According to DFT-PBEsol, orthorhombic Pd3La3Ge (space group Imm2, no. 44) has a Debye temperature derived from elastic moduli of 178.2 K. According to HSE06+D3, a two-dimensional structure of monoclinic ordered PtS0.75Se1.25 (space group Pm, no. 6) (2-layer-thick film) has a calculated Eg^dir of 1.535 eV. At the DFT-HSE06 level, rhombohedral Hg2Cd2STe3(11-20) (space group R3m, no. 160) (4.5-Å-thick slab) shows a CBM depth below vacuum of 3.49 eV. At the optB88-vdW level, orthorhombic Cu4AgTi3 (space group Pmm2, no. 25) shows an electronic density of states near the Fermi level (within about 0.4 eV) of 0.847 states/eV per atom. At the GAM level, tetragonal AlGa2 (space group P4/mmm, no. 123) (remark: doubtful: it relaxed to a cell whose proportions differ from the given one's by over 8%) shows an electronic density of states near the Fermi level (within about 0.2 eV) of 0.410 states/eV per atom and a mean carrier speed at the Fermi energy of 11.25 10⁵ m/s. At the HISS level, orthorhombic NiWSi (space group Pnma, no. 62) shows an electronic density of states near the Fermi level (within about 0.4 eV) of 0.266 states/eV per atom. According to r2SCAN+SOC, a Ca substitutional on La (Ca_La) in rhombohedral perovskite CuLaO3 (1/8 substitution) has an electronic density of states near the Fermi level (within about 0.4 eV) of 0.222 states/eV per atom. At the DFT-r2SCAN level, a Pt substitutional on Ni (Pt_Ni) in tetragonal Ni4Co4Fe (space group I4/mmm, no. 139) (1/12 substitution) shows a lattice parameter a of 7.444 Å, a lattice parameter c of 3.565 Å, a mean dopant–neighbour distance over the 12 closest atoms of 2.535 Å and a lattice volume change on a per-atom basis of 2.107 %. According to DFT (LDA), orthorhombic Zn2CdTe3(010) (space group Imm2, no. 44) (13.2-Å-thick slab) has a calculated band-gap energy of 1.23 eV. According to r2SCAN+SOC, tetragonal Pt4Sc5Mg(110) (space group P4/mmm, no. 123) (9.4-Å-thick slab) (remark: doubtful) has an electronic density of states near the Fermi level (within about 0.2 eV) of 0.599 states/eV per atom. According to DFT-HSE06, an In substitutional on Tl (In_Tl) in trigonal Tl2PdF6 (space group P-3m1, no. 164) (1/6 substitution) (remark: doubtful: two programs disagree under PBEsol) has a lattice parameter c of 4.984 Å and a mean dopant–neighbour distance over the 12 closest atoms of 3.177 Å. At the DFT-r2SCAN level, orthorhombic CuAg6Au5(001) (space group Immm, no. 71) (18.1-Å-thick slab) shows a WF of 4.61 eV.